DFT results

crystal & space group & system & functional & remark & result & experiment \\
\hline
AlCd3O6Sc & R3m, No. 160 & at the lattice parameters of ScZn3AlO6 & HSE06 hybrid DFT & - & calculated Eg (direct) 2.543 eV & - \\
PtAu2 & C2/m & +2.4% uniaxial strain along [100], other dimensions held & AM05 & - & calculated band gap Eg 0.00 eV & - \\
pyrite-type GeN2 & - & ε_biax = +1.5% in the (001) plane & AM05 & without LO-TO splitting & highest-frequency Γ mode without LO–TO splitting 986 cm⁻¹ & - \\
COZr2 & R-3m, No. 166 & - & DFT (PBEsol) & - & lowest optical phonon frequency at Γ (imaginary shown as negative) 183.0 cm⁻¹; phonon-limited basal-plane resistivity at 300 K 11.79 μΩ cm; c-axis resistivity due to electron-phonon scattering at 300 K 32.11 μΩ cm; EPC constant λ 0.454; electronic mean free path at T = 300 K 7.956 nm & - \\
Sr2Zn2In2GaSn3 & C2 & - & HSE06 hybrid DFT & - & volume per atom 26.3 Å^3/atom & - \\
AlN4Y3 & R3m, No. 160 & - & LAK & doubtful: it includes the strain energy of another functional's geometry & E_form -1.43 eV atom⁻¹ & - \\
CsIn2ClBr2 & I4/mmm & - & HSE06 hybrid DFT & - & C44 -1.23 GPa & - \\
KRhSe2 & R3m, No. 160 & ε_biax = +3% in the (0001) plane & DFT (PBEsol) & without LO-TO splitting & highest-frequency Γ mode without LO–TO splitting 231 cm⁻¹ & - \\
MoBiAs & C2/m & - & OFR2 & - & volume per atom 22.4 Å^3/atom & - \\
Si4TaTi2Zr & Pm, No. 6 & - & optPBE-vdW & - & volume per atom 15.9 Å^3/atom & - \\
Rb2CaMgAs2 & P-4m2 & - & HSE06 hybrid DFT & - & calculated Eg (direct) 1.881 eV & - \\
zinc selenide (ZnSe) & R3m, No. 160 & - & AK13 & - & calculated Eg (direct) 2.703 eV & ZnSe (cubic, F-43m): band gap = 2.8 eV \\
MgCd5S4Se2 & Cm & - & AM05 & - & E_form -0.71 eV atom⁻¹ & - \\
AuCaSr2 & P4mm, No. 99 & - & PBEsol+D3(BJ) & - & calculated band gap Eg 0.00 eV & - \\
sylvanite AgAuTe4 & - & - & PET-OMAD-S (machine-learned potential) & - & GH 19.26 GPa; Young's modulus (Voigt–Reuss–Hill average) 48.34 GPa; Hill-averaged Poisson ratio 0.255; longitudinal wave velocity of the polycrystalline aggregate 2.619 km/s; aggregate shear-wave velocity VS 1.502 km/s; Debye temperature from elastic wave velocities 166.8 K & - \\
BaHf2O6Sr & Imm2, No. 44 & - & DFT-LDA & - & CBM effective mass 0.58 m_0 & - \\
GeLa2Si & Amm2, No. 38 & - & TPSS & - & mean density of states in a window of roughly ±0.2 eV centred on EF 0.875 states/eV per atom; mean carrier speed at the Fermi energy 3.033 10⁵ m/s & - \\
Rh3Sn & I4/mmm & - & HISS & - & calculated band gap Eg 0.00 eV & - \\
Ag2BaS3SeSn & P1, No. 1 & - & PET-MAD-S 1.6 (machine-learned potential) & - & E_form -0.94 eV atom⁻¹ & - \\
BCaCu3 & P-6m2, No. 187 & - & MACE-MPA-0 (machine-learned potential) & - & lowest optical phonon frequency at Γ (imaginary shown as negative) 98.81 cm⁻¹ & - \\
B2 RuAl & Pm-3m & +1.5% biaxial strain in the (110) plane & DFT-LDA & without LO-TO splitting & highest-frequency Γ mode without LO–TO splitting 331 cm⁻¹ & - \\
Cl5Cs2MoO & I4mm, No. 107 & - & r2SCAN meta-GGA & - & volume per atom 30.3 Å^3/atom & - \\
As6B7N & R3, No. 146 & - & PET-OMat-S (machine-learned potential) & - & lowest optical phonon frequency at Γ (imaginary shown as negative) 189.9 cm⁻¹ & - \\
pyrochlore scandium disilicate & Fd-3m, No. 227 & ε_biax = -1% in the (111) plane & r2SCAN meta-GGA & - & ΔE vs. the undeformed cell 2.928 meV per atom; mean in-plane stress σ∥ (positive = tensile) -5.233 GPa & - \\
Ni5Ta & P-62m, No. 189 & - & DFT (PBEsol) & without LO-TO splitting & highest-frequency Γ mode without LO–TO splitting 298 cm⁻¹ & - \\
Ga6LaSi & P4/mmm, No. 123 & at the lattice parameters of LaGa6Al & r²SCAN+SOC & doubtful & mean density of states in a window of roughly ±0.2 eV centred on EF 0.358 states/eV per atom & - \\
As4BeGe2Mg & I-4, No. 82 & - & DFT (PBEsol) & doubtful & average electronic part of the relative permittivity 13.52; long-wavelength index of refraction (isotropic average) 3.676 & - \\
W3Ti & Pm-3n & - & DFT (PBEsol) & - & volume per atom 15.8 Å^3/atom & - \\
Rb2HgSiSe4 & I-42m & - & BLYP & - & E_form -0.90 eV atom⁻¹ & - \\
AlAsSeSi & P3m1, No. 156 & uniaxial strain ∥ [11-20]: -1% & optB88-vdW & - & ΔE vs. the undeformed cell 0.779 meV per atom; uniaxial stress σ (positive in tension) -1.037 GPa & - \\
BaSiSrZn & R3m, No. 160 & - & DFT (PBEsol) & - & volume per atom 33.2 Å^3/atom & - \\
digallium pentatelluride (Ga2Te5) & I4/m, No. 87 & - & WC & - & volume per atom 30.6 Å^3/atom & - \\